Computed values

Crystal	Symmetry	Theory	Result
monoclinic Br4 Mn1 Tl2	P21/m, monoclinic	HSE06	computed minimum vertical gap between the valence and conduction bands 4.21 eV; computed SOC-corrected band gap 3.67 eV
CeMg2Si2-type BaPd2As2	-	r2SCAN	real part of the relative permittivity at 633 nm 1.9; absorptive part ε_2 of the complex permittivity for 633 nm light 9.7
tetragonal Ba1 Ga1 Mg2 Pd1	P4/mmm, tetragonal	r2SCAN	ΔE_f -0.41 eV/atom
orthorhombic Ru1 Sc1	Imma, orthorhombic	r2SCAN	bare conduction-electron plasma energy E_p 3.88 eV; smallest eigenvalue of the unscreened plasma frequency tensor 3.59 eV; lowest bulk plasmon energy 10.43 eV; percentage of solar radiation absorbed by an opaque slab 42 %; visible light transmittance of a 10 nm film 19 %; width of the hyperbolic frequency range 0.00 eV
tetragonal Cu2 Fe1 Pt5	I4/mmm, tetragonal	r2SCAN	electron occupation of the 3d subshell per iron atom 6.4; DOS-weighted average of E − E_F over occupied Fe 3d states -4.14 eV; electron occupation of the 5d subshell per platinum atom 9.0; DOS-weighted average of E − E_F over occupied Pt 5d states -3.53 eV; electron occupation of the 3d subshell per copper atom 9.7; DOS-weighted average of E − E_F over occupied Cu 3d states -2.49 eV
LaNpTe6	Amm2	r2SCAN+rVV10	unsigned on-site spin magnetic moment (Np, w/ SOC) 3.64 μ_B
Ca3AuGa3Ge2	P-62m	r2SCAN	imaginary part of the interband dielectric function at 0.5 eV 6.8; imaginary part of the interband dielectric function at 0.75 eV 9.3; imaginary part of the interband dielectric function at 1 eV 18; imaginary part of the interband dielectric function at 1.25 eV 31; imaginary part of the interband dielectric function at 1.5 eV 35; imaginary part of the interband dielectric function at 2 eV 32
Pd4Pt4Zn	I4/mmm	r2SCAN	palladium 4d density of states at the Fermi energy per eV per palladium atom 1.08; platinum 5d density of states at the Fermi energy per eV per platinum atom 1.26; zinc 3d density of states at the Fermi energy per eV per zinc atom 0.007